Calculated properties

HISS gives Pt2HfS6 [C2/m] a calculated VBM–CBM gap of 2.28 eV.